Calculated properties

1. monoclinic SrFeBP2O8(OH)2 [C2/c, no. 15]: r2SCAN+U and HSE06 static dielectric constant κ 8
2. monoclinic BaHf(PO4)2 [C2/m, no. 12]: r2SCAN meta-GGA static dielectric constant κ 12
3. monoclinic cupric selenate (CuSeO4) [P21/m, no. 11]: r2SCAN and HSE06 static dielectric constant κ 7
4. spinel mercury chromite: r2SCAN+U and HSE06 static dielectric constant κ 12
5. cubic Ag3NbS4 [P-43m, no. 215]: r2SCAN and r2SCAN+rVV10 static dielectric constant κ 5
6. thiospinel ZnCo2S4: r2SCAN meta-GGA static dielectric constant κ 13
7. Ca2Ti3O8 [C2/m]: r2SCAN meta-GGA static dielectric constant κ 45
8. Al4CON2 [I-42m]: r2SCAN meta-GGA static dielectric constant κ 9
9. zircon-type terbium orthovanadate: r2SCAN meta-GGA static dielectric constant κ 11
10. tetragonal Np(P2S6)2 [I41/a, no. 88]: r2SCAN and PBEsol+U static dielectric constant κ 9
11. NASICON-type NaTi2(AsO4)3: r2SCAN meta-GGA (remark: has imaginary modes) static dielectric constant κ 16
12. cubic Ba2PdHfO6 [Fm-3m, no. 225]: r2SCAN meta-GGA static dielectric constant κ 23